Calculated properties

RPBE//rev-vdW-DF2 gives the reaction of CuI* with H* forming Cu* and HI* on Cu(111) (remark: this method puts whole depositions too far uphill) a ΔrE for separately adsorbed species of 1.48 eV.
rev-vdW-DF2 on r²SCAN+rVV10 geometries gives the reaction Si-O + NH3 → Si-NH2 + H-O of one molecule with one Si-O bond in Si2N2O (amorphous) (scissile bond 1.67 Å, one site picked for low product energy, Si reaction center bound to 2 O and 2 N, departing O bound to 2 Si at 89° from the scissile bond) (remark: the same calculation in r2SCAN+rVV10 missed its lab check on reaction energies; a learned potential made the glass; other bonds change too) a reaction energy ΔE referenced to the isolated molecule and the bare glass, negative if favorable of 0.08 eV.
r²SCAN+rVV10//rev-vdW-DF2 gives the reaction CH3Br* → CH3* + Br* on Si-terminated tetragonal MoSi2(112) (remark: not checked against measurements) a ΔrE for separately adsorbed species of -2.50 eV.
rev-vdW-DF2//r²SCAN+rVV10 gives the reaction SiHCl2* → SiHCl* + Cl* (decomposition of an adsorbed fragment; the group's Cl moves to a surface Ge atom that is three or more bonds from its site, and its Si atom bonds to a surface Ge atom that is two bonds from its site) at the two atoms of one dimer (Ge-SiHCl2 and Ge-H) on otherwise adsorbate-free Si(001)-(2×1) capped by one monolayer of Ge (2.36 nm² surface cell) (remark: not checked against measurements; a state with two lone dangling bonds may have a lower, spin-polarized form) a reaction energy of 0.55 eV.
RPBE//rev-vdW-DF2 predicts that the reaction SiH* → H* + Si* on Ir(111) (remark: not checked against measurements) has a ΔrE for separately adsorbed species of 0.11 eV.
RPBE//rev-vdW-DF2 predicts that NH2N* dissociation to NH2* + N* at the (321) surface of molybdenum (remark: not checked against measurements) has a ΔrE for separately adsorbed species of -2.43 eV.
rev-vdW-DF2 gives the reaction TaCp(CO)4* + H* → Ta(CO)4* + CpH* on Si-terminated TaSi2(10-12) (remark: this method puts whole depositions too far uphill; the surface itself rearranges) a ΔrE for separately adsorbed species of -0.75 eV.
r²SCAN+rVV10//rev-vdW-DF2 predicts that the reaction Sc(Me-amd)3* + H* → Sc(Me-amd)2* + HMe-amd* on Al/Sc-terminated Al3Sc(111) (HMe-amd: N,N'-dimethylacetamidine, Me-amd: N,N'-dimethylacetamidinate) (remark: this method puts whole depositions too far uphill) has a ΔrE for separately adsorbed species of 0.21 eV.
rev-vdW-DF2//r²SCAN+rVV10 predicts that the reaction [C5H7O2]* + Hf(NEtMe)4 → NEtMe* + [C5H7O2]Hf(NEtMe)3* (Hf(NEtMe)4 = tetrakis(ethylmethylamido)hafnium) at a full inhibitor layer of acetylacetone (enol) (bound by Hacac + OH* → C5H7O2* + H2O; 3.3 per nm²), less one molecule per cell, on non-crystalline HfO2 with 6.7 surface OH groups per square nanometer (1.19 nm² supercell) (remark: not checked against measurements; one patch of a glass that a learned potential made; other bonds change too) has a reaction energy from the separated reactants to the adsorbed products of 0.28 eV.
optB88-vdW//rev-vdW-DF2 predicts that C2H6* → 2 CH3* on Ru(0001) (remark: not checked against measurements) has a ΔrE for separately adsorbed species of -0.24 eV.
r²SCAN+rVV10//rev-vdW-DF2 gives the elementary step *HCO → *CO + *H on the Ni/Si-terminated (010) facet of NiSi in the cell setting with b < a < c (remark: not checked against measurements) a ΔrE for separately adsorbed species of 0.42 eV.
HSE06-D3(BJ)//r²SCAN+rVV10 gives the reaction H* + H* → H2(g) (recombinative desorption; both atoms leave one Ge atom) with both atoms from the first of two neighbouring top atoms that aren't dimerised (GeH-H and GeH-H) on H-covered Ge(001)-2×1, strained by +1.5% in its plane (2.64 nm² surface cell) (remark: not checked against measurements) a ΔE_rxn (separated products) of 0.96 eV and a pre-desorption reaction energy (to adsorbed products) of 0.98 eV.
rev-vdW-DF2 gives the bond-breaking step that turns adsorbed SiHCH2CHCH2 into adsorbed SiCH2CHCH2 plus hydrogen adatom on Co/Si-terminated CoSi2(110) (remark: not checked against measurements; the surface itself rearranges) a ΔrE for separately adsorbed species of 0.18 eV.
RPBE//r²SCAN+rVV10 gives the etch step (*O)3Si(CH3) + HCl(g) → (*O)3SiCl + CH4(g) (HCl replacing CH3) on amorphous SiO2 with 4.1 Si-CH3 per nm² (at the Si that starts bonded to O at 1.61, O at 1.64, O at 1.66 and C at 1.84 Å, whose 1.84 Å bond breaks, 1.45 nm² cell) (remark: not checked against measurements; may include the release of crowding strain; one patch of a glass that a learned potential made; one site of one small amorphous model) a ΣE(isolated products) − ΣE(isolated reactants) of -0.96 eV, a reaction energy from separated reactants to adsorbed products of -0.86 eV and a desorption energy of the gas-phase product of -0.11 eV.
rev-vdW-DF2//r²SCAN+rVV10 predicts that the reaction N-H* + SnCl4 → N-SnCl3* + HCl on a-Si3N4 with 4.3 NH2/nm² and 4.3 NH/nm² (1.16 nm² supercell) (remark: not checked against measurements; its edge-sharing tetrahedra may be unusually reactive; one patch of a glass that a learned potential made; the slab has a lower form) has a reaction energy from the separated reactants to the adsorbed products of -0.69 eV, a ΔEr for non-interacting reactants going to non-interacting products of -0.30 eV and a desorption energy of the gaseous by-product of 0.39 eV.
rev-vdW-DF2 predicts that the surface reaction cyclo[CH2CH2CH2CH2CHCH](ads) → cyclo[CH2CH2CH2CHCHCH](ads) + H(ads) on tetragonal WSi2(112) (Si termination) (remark: not checked against measurements) has a ΔrE for separately adsorbed species of -0.12 eV.
rev-vdW-DF2 predicts that the reaction BC* → B* + C* on Ru/Si-terminated CsCl-type RuSi(110) (remark: not checked against measurements; the surface itself rearranges) has a ΔrE for separately adsorbed species of 0.69 eV.
optB88-vdW//r²SCAN+rVV10 predicts that the reaction C2F3O* → CF3* + CO* at a full inhibitor layer of CF3COOH (bound by CF3COOH → C2OF3* + O* + ½ H2; 3.4 per nm²) on clean tungsten (110) surface (1.48 nm² supercell) (remark: r2SCAN+rVV10 missed its lab check on layers' densities and losses; the products may lie far above their lowest places) has a reaction energy ΔE, products in the adsorbed state of 1.10 eV.
RPBE//rev-vdW-DF2 predicts that the reaction SiClI* → SiI* + Cl* on Si-terminated C54-TiSi2(111) (remark: not checked against measurements) has a ΔrE for separately adsorbed species of 0.17 eV.
rev-vdW-DF2//r²SCAN+rVV10 predicts that the reaction SnCl4(g) + H* → SnCl3* + HCl(g) (exchange with a surface group; the two bonds swap partners) at a surface Si atom on hydrogen-covered (111) surface of silicon (1.15 nm² supercell) (remark: not checked against measurements; other bonds change too) has a final-state energy with the by-product desorbed, referenced to the isolated reactants of -0.33 eV, a reaction energy from isolated reactants to adsorbed products (before desorption) of -0.60 eV and a desorption energy of the gas-phase product of 0.26 eV.
r²SCAN+rVV10 predicts that the reaction HfCl4 → HfCl4* (between the inhibitors) at a full inhibitor layer of (dimethylamino)trimethylsilane (bound by SiMe3(NMe2) + H* → SiC3H9* + C2H7N; 3.4 per nm²), less one molecule per cell, on non-crystalline InGaZnO4 with 6.9 surface OH groups per square nanometer (1.16 nm² supercell) (remark: not checked against measurements; one patch of a glass that a learned potential made; the slab has a lower form) has a reaction energy from the separated reactants to the adsorbed products of -2.24 eV.
RPBE//rev-vdW-DF2 gives the reaction MoO(HCl)(NH2)Cl2* → MoO(NH2)Cl2* + HCl* on Mo/N-terminated β-Mo2N(001) (remark: this method puts whole depositions too far uphill) a ΔrE for separately adsorbed species of 0.02 eV.
rev-vdW-DF2 gives the reaction BF* + H* → HF* + B* on Rh(111) (remark: not checked against measurements) a ΔrE for separately adsorbed species of 2.23 eV.
optB88-vdW//rev-vdW-DF2 gives RhH(PF3)4* + H* -> Rh(PF3)4* + H2* on Al/Rh-terminated RhAl (110) (remark: this method puts whole depositions too far uphill) a ΔrE for separately adsorbed species of -0.80 eV.